Calculated properties

- trigonal ordered Mg$_{0.5}$Zn$_{0.5}$O (P3m1), P3m1 atomic arrangement with 33% mixed pairs: SevenNet-l3i5 (machine-learned potential) energy relative to the P3m1 order with 17% unlike pairs -2.869 meV/atom
- trigonal ordered Ga$_{0.5}$Al$_{0.5}$N (P3m1), P3m1 atomic arrangement with 33% mixed pairs: DFT (r2SCAN) (remark: doubtful: it includes the strain energy of another functional's geometry) energy relative to the P3m1 order with 17% unlike pairs 0.498 meV/atom
- CuPt-ordered InP$_{0.5}$As$_{0.5}$ (R3m): PBEsol+D3 (remark: doubtful: it includes the strain energy of another functional's geometry) energy relative to the P3m1 order with 17% unlike pairs 0.616 meV/atom
- CuPt-type In$_{0.5}$Al$_{0.5}$P: GFN1-xTB (tight binding) energy relative to the P3m1 order with 17% unlike pairs -106.3 meV/atom
- hexagonal NbW$_{2}$C$_{3}$ (P6$_{3}$/mmc): DFT (r2SCAN) (remark: doubtful: the cells may differ in a second way, such as a distortion that only some of them made, so their differences needn't come from the stated change) energy relative to the P3m1 order with 17% unlike pairs -423.0 meV/atom
- trigonal GaAl$_{2}$N$_{3}$ (P3m1), P3m1 atomic arrangement with 33% mixed pairs: DFT (r2SCAN) (remark: doubtful: it includes the strain energy of another functional's geometry) energy relative to the P3m1 order with 17% unlike pairs 0.459 meV/atom
- rhombohedral ordered Sn$_{0.25}$Si$_{0.25}$Ge$_{0.5}$ (R3m): rSCAN (remark: doubtful: it includes the strain energy of another functional's geometry) energy relative to the P3m1 order with 17% unlike pairs 0.886 meV/atom
- trigonal YSc$_{3}$Al$_{2}$N$_{6}$ (P3m1), P3m1 atomic arrangement with 25% mixed pairs: PET-OMAD-S (machine-learned potential) energy relative to the P3m1 order with 17% unlike pairs 2.225 meV/atom
- hexagonal Ga$_{2}$AlN$_{3}$ (P6$_{3}$mc): hybrid DFT (HSE06) (remark: doubtful: it includes the strain energy of another functional's geometry) energy relative to the P3m1 order with 17% unlike pairs 0.747 meV/atom
- trigonal Mg$_{2}$ZnO$_{3}$ (P3m1), P3m1 atomic arrangement with 33% mixed pairs: rigid-ion Morse (force field) energy relative to the P3m1 order with 17% unlike pairs -0.165 meV/atom
- hexagonal ordered InSe$_{0.75}$S$_{0.25}$ (P$\bar{6}$m2): DFT (LDA) (remark: doubtful: it includes the strain energy of another functional's geometry) energy relative to the P3m1 order with 17% unlike pairs 0.012 meV/atom
- Ga3PAs2 (P3m1), P3m1 order with 33% unlike pairs: GFN1-xTB (tight binding) energy relative to the P3m1 order with 17% unlike pairs -3.123 meV/atom